| crystal | space group | case | functional | d_min(B–Te), q = +3 [angstrom] | d_min(B–Cd), q = +1 [angstrom] |
|---|---|---|---|---|---|
| zinc-blende cadmium telluride | F-43m | interstitial boron atom (B_i) | HSE06 | 2.18 | 2.14 |